{"compound": "BaAg5", "space_group": "F-43m", "method": "MACE-MPA-0 (machine-learned potential)", "lowest optical phonon at the zone centre (negative if imaginary) [cm⁻¹]": 36.15}
{"compound": "Ta2Si", "space_group": "P-3m1, No. 164", "method": "rVV10", "lowest optical phonon at the zone centre (negative if imaginary) [cm⁻¹]": 111.6}
{"compound": "Sc3Pd2Zn3", "space_group": "P-62m, No. 189", "method": "DFT (PBEsol)", "lowest optical phonon at the zone centre (negative if imaginary) [cm⁻¹]": 52.54}
{"compound": "Ge7S5SeTe", "space_group": "R3m, No. 160", "method": "r2SCAN meta-GGA", "remark": "doubtful: it relaxed to a cell whose proportions differ from the given one's by over 8%", "lowest optical phonon at the zone centre (negative if imaginary) [cm⁻¹]": 29.45}
{"compound": "Ti2NbSi2", "space_group": "P4/mbm", "system": "-1.5% uniaxial strain along [110]", "method": "DFT (PBEsol)", "lowest optical phonon at the zone centre (negative if imaginary) [cm⁻¹]": 118.4}
{"compound": "Cu5Ge", "space_group": "C2/m", "method": "DFT (PBEsol)", "lowest optical phonon at the zone centre (negative if imaginary) [cm⁻¹]": 119.0}
{"compound": "Co5Pd", "space_group": "P-3m1, No. 164", "system": "at a pressure of 10 GPa", "method": "DFT (PBEsol)", "lowest optical phonon at the zone centre (negative if imaginary) [cm⁻¹]": 77.28}
{"compound": "Ag2AuTlTiTe4", "space_group": "P-42m, No. 111", "method": "HSE12", "lowest optical phonon at the zone centre (negative if imaginary) [cm⁻¹]": 30.20}
{"compound": "Pd2CuSn", "space_group": "I4/mmm, No. 139", "system": "(010) biaxial strain, ε∥ = -4.5%, ε⊥ = 0", "method": "r2SCAN meta-GGA", "lowest optical phonon at the zone centre (negative if imaginary) [cm⁻¹]": 128.2}
{"compound": "YCd2PO6", "space_group": "R-3, No. 148", "method": "DFT (PBEsol)", "lowest optical phonon at the zone centre (negative if imaginary) [cm⁻¹]": 63.44, "mean electronic relative permittivity": 4.770, "long-wavelength refractive index (mean over directions)": 2.184, "birefringence (extraordinary less ordinary index)": -0.062}
{"compound": "tetragonal MoB", "system": "biaxial ε∥ = +1.6%, (100) plane", "method": "DFT (PBEsol)", "lowest optical phonon at the zone centre (negative if imaginary) [cm⁻¹]": 154.4}
{"compound": "Mg2HgGe", "space_group": "Fm-3m, No. 225", "method": "vdW-DF2", "lowest optical phonon at the zone centre (negative if imaginary) [cm⁻¹]": 63.04}
{"compound": "ordered In2S0.5Se0.5", "space_group": "C2/m, No. 12", "method": "rVV10", "lowest optical phonon at the zone centre (negative if imaginary) [cm⁻¹]": 36.38}
{"compound": "CsMg4P3", "space_group": "P4/mmm", "method": "DFT (PBEsol)", "lowest optical phonon at the zone centre (negative if imaginary) [cm⁻¹]": 40.98, "mean electronic relative permittivity": 6.815, "long-wavelength refractive index (mean over directions)": 2.611}
{"compound": "Ta4NiCo", "space_group": "I422", "system": "+1.5% uniaxial strain along [001]", "method": "DFT (PBEsol)", "lowest optical phonon at the zone centre (negative if imaginary) [cm⁻¹]": 69.59}
{"compound": "Mg3MoN4", "space_group": "Pmn21, No. 31", "method": "r2SCAN meta-GGA", "lowest optical phonon at the zone centre (negative if imaginary) [cm⁻¹]": 150.1}